Simulation summary

1. Co2RuSi2 (space group R3m, No. 160): PBEsol formation energy -0.42 eV per atom
2. CuNbS3 (space group R-3, No. 148): PBEsol formation energy -0.72 eV per atom